Calculated properties

Eu2Ni2SiC [Immm, #71] | r²SCAN | TDDFT absorption depth at 30.4 nm: 21.3 nm | TDDFT absorption depth at 58.4 nm: 14.1 nm | TDDFT reflectance at 30.4 nm: 0.97 % | TDDFT reflectance at 58.4 nm: 2.73 %